* H-decorated V_N near the interface between Al2O3 and GaN(0001), 1.5 Å deep in GaN, interface 1, Ga-face (0001) GaN/Al2O3: r2SCAN meta-GGA (remark: one site in one model; the passivant doesn't stay bonded at the defect; includes a wider rearrangement of the stack; its depth differs with its charge; the same calculation in HSE06 missed its lab check) ε(+4/+2) − E_VBM, GaN 0.86 eV, ε(+2/0) − E_VBM, GaN 1.94 eV
* oxygen vacancy near the Al2SiO5/GaN(0001) interface, GaN(0001) Ga-face/amorphous Al2SiO5, interface 1, 4.0 Å into the Al2SiO5, site with 2 Al + 1 Si nearest neighbours: HSE06 hybrid DFT (remark: one site in one model; a nearby site is lower; a lower state of another sort isn't counted; includes a wider rearrangement of the stack; a lower structure may be missing; this method missed its lab check) ε(+2/0) − E_VBM, GaN 2.77 eV, trap depth below the GaN conduction band edge, +2/0 transition 0.44 eV, E(+2/0) − E_V, with E_V of amorphous Al2SiO5 3.62 eV, (+2/0) charge transition level below the CBM of amorphous Al2SiO5 2.10 eV
* O on N's site with added H near the interface of Si3N4 on the polar faces of GaN, 1.4 Å deep in GaN, interface 1, Ga-face (0001) GaN/Si3N4: r2SCAN meta-GGA (remark: one site in one model; a metastable level in HSE06; includes a wider rearrangement of the stack; the same calculation in HSE06 missed its lab check) ε(+1/0) − E_VBM, GaN 0.15 eV
* Ga vacancy near the HfO2/GaN(0001) interface, GaN (0001) Ga-face against HfO2, interface 1, 0.9 Å into GaN, site bonded to 3 N + 1 O: HSE06 hybrid DFT (remark: one site in one model; a metastable level; includes a wider rearrangement of the stack; this method missed its lab check) ε(0/-1) − E_VBM, GaN 1.47 eV, trap depth below the GaN conduction band edge, 0/-1 transition 1.74 eV, E(0/-1) − E_V, with E_V of amorphous HfO2 2.53 eV, (0/-1) charge transition level below the CBM of amorphous HfO2 3.03 eV
* Ge on Ga's site with added H near the interface of SiO2 on the polar faces of GaN, 3.2 Å deep in GaN, interface 1, Ga-face (0001) GaN/SiO2: TASK (remark: one site in one model; the same calculation in HSE06 missed its lab check) ε(+2/+1) − E_VBM, GaN 1.82 eV, ε(+1/0) − E_VBM, GaN 3.00 eV
* a Ga vacancy near the interface of pseudomorphic Al0.25Ga0.75N on GaN(0001), 3.6 Å into the GaN from interface 1, the Ga face, (0001), of GaN against Al0.25Ga0.75N, at a site bonded to 4 N: HISS (remark: one site in one model; the same calculation in HSE06 missed its lab check) ε(0/-1) − E_VBM, GaN 1.77 eV, ε(-1/-2) − E_VBM, GaN 2.27 eV, ε(-2/-3) − E_VBM, GaN 2.70 eV